The point defect B(Si) (next to 4 Ge) in ordered Si0.5Ge0.5 (space group Amm2) (-1.2% biaxial strain in the (100) plane (cubic {110}), 1 in 16 substituted) was studied in PET-OMat-S (machine-learned potential), where its energy of substitution equals 0.61 eV.
Within SevenNet-0 (machine-learned potential), the point defect Hg(Al) in RhCuAl2 (space group P4/mmm) (1 in every 16 substituted) (remark: doubtful: it relaxed to a cell whose proportions differ from the given one's by over 8%) is found to have an energy of substitution of 1.67 eV.
V substituting for Hf in HfTiS4 (space group Cmmm) (1 in 4) was studied in GGA-PBEsol, where its energy of substitution equals 2.28 eV.
The point defect Co(Cr) in CrNbS4 (space group P-6m2) (1 in every 4 substituted) was studied in optB86b-vdW (remark: doubtful: it includes the strain energy of another functional's geometry), where its energy of substitution equals 1.91 eV.
Within PET-MAD-S 1.6 (machine-learned potential), the point defect Br(Te) (site 2 of 6) in ordered Hf0.5Zr0.5Se0.5Te1.5 (space group P3m1) (1 in every 18 substituted) (remark: doubtful: it includes the strain energy of another functional's geometry) is found to have an energy of substitution of -0.93 eV.
Within GGA-PBE, Sn substituting for Bi in BiRuO3 (space group R3c) (1 in 6) (remark: doubtful: it includes the strain energy of another functional's geometry) is found to have an energy of substitution of -0.30 eV.
Within MACE-MPA-0 (machine-learned potential), the point defect Ge(Si) (next to 1 Nb, 5 Si, 1 Ta and 3 Ti) in TaNbTiSi6 (space group P2) (1 in every 24 substituted) is found to have an energy of substitution of 0.47 eV.
Within r²SCAN, the point defect Sr(Y) in MgYAg (space group P31m) (1 in every 9 substituted) is found to have an energy of substitution of 0.47 eV.
The point defect Fe(Ni) in NiSi2 (space group Fm-3m) (1 in every 8 substituted) was studied in GGA-PBE (remark: doubtful: it includes the strain energy of another functional's geometry), where its energy of substitution equals -0.53 eV.
P substituting for Se (site 2 of 4) in Cd3Hg3S2Se4 (space group P3m1) (1 in 12) was studied in r²SCAN, where its energy of substitution equals 1.53 eV.
Within LDA, the point defect Se(Te) in zinc-blende ZnTe (1 in every 16 substituted) (remark: doubtful: it includes the strain energy of another functional's geometry) is found to have an energy of substitution of -0.41 eV.
Within GGA-PBEsol, the point defect Ta(Zr) in ZrVN2 (space group P-3m1) ((0001) biaxial strain ε_∥ = -4.5% (ordered-cell indexing), 1 of 9 sublattice sites) is found to have an energy of substitution of 0.18 eV.
The point defect Hf(Ti) (site 2 of 3) in Ti4Nb3Al9 (space group P4/mmm) (1 in every 8 substituted) was studied in PET-OMat-S (machine-learned potential), where its energy of substitution equals 0.28 eV.
The point defect Mn(Ru) in Ru2CoNiAl4 (space group R-3m) (1 in every 8 substituted) was studied in PET-OMat-S (machine-learned potential), where its energy of substitution equals 1.20 eV.
Within GGA-PBEsol, the point defect Hg(Li) in LiBGeO4 (space group I-4) (1-in-8 doping, with -1.2% equibiaxial strain parallel to (001)) is found to have an energy of substitution of 6.34 eV.
Within GGA-PBE, the point defect N(O) (site 3 of 3) in TiRu3O8 (space group Cmmm) (1 in every 16 substituted) (remark: doubtful: it includes the strain energy of another functional's geometry) is found to have an energy of substitution of 1.91 eV.
Within LDA, the point defect Si(As) in CuAu-type In0.5Ga0.5As (1 in every 16 substituted) (remark: doubtful) is found to have an energy of substitution of 1.26 eV.
Within GGA-PBEsol, the point defect Hg(In) (site 1 of 2) in InGaAlN3 (space group P3m1) (1 in every 6 substituted) is found to have an energy of substitution of 2.90 eV.
The point defect Cl(O) (site 4 of 5) in ordered W0.75Mo0.25O3 (space group Amm2) (1 in every 24 substituted) was studied in GGA-PBE (remark: doubtful: it includes the strain energy of another functional's geometry), where its energy of substitution equals 1.97 eV.
Si substituting for Al (next to 6 Al and 6 Cu) in eta2-AlCu (space group C2/m) (1 in 15) was studied in GGA-PBEsol, where its energy of substitution equals 0.51 eV.
The point defect Ga(Al) in B2 CoAl (space group Pm-3m) (1 in every 16 substituted) was studied in MACE-MPA-0 (machine-learned potential), where its energy of substitution equals 0.64 eV.
Within revPBE+D3(BJ), the point defect I(S) (3-fold site) in a sheet of ordered Bi2S1.5Te1.5 (1 in every 6 substituted) (remark: doubtful: it includes the strain energy of another functional's geometry) is found to have an energy of substitution of 0.07 eV.
Within LDA, Bi substituting for Si in Ge4Si (space group I-4m2) (1 in 6) (remark: doubtful: it includes the strain energy of another functional's geometry) is found to have an energy of substitution of 1.27 eV.
Within vdW-DF-cx, K substituting for Sr in Sr2TiNbO6 (space group I4/m) (1 in 6) (remark: doubtful: it includes the strain energy of another functional's geometry) is found to have an energy of substitution of 1.80 eV.